DFT results

β-gallium oxide, point defect Re_Ga, charge +2, spin 1, on the Ga site with 6 O at a mean 2.00 Å, about C1 symmetry, nucleus: Ga with 4 O at 1.82 to 1.87 Å, 3.4 Å from the atom with the most spin / DD-PBE0 on HSE06 geometries / quadrupole coupling eQVzz/h of ⁶⁹Ga: 20.8 MHz / net spin on the atom (in its Voronoi cell): 0.006 electrons
wurtzite gallium nitride (space group P6₃mc), point defect Moᵢ, charge +1, spin 1/2, about C3v symmetry, nucleus: Ga with 4 N at 1.93 to 1.96 Å, 3.85 Å from the atom with the most spin, mean of 3 alike / r2SCAN on HSE06 geometries / quadrupole coupling eQVzz/h of ⁶⁹Ga: 6.63 MHz / net spin on the atom (in its Voronoi cell): 0.002 electrons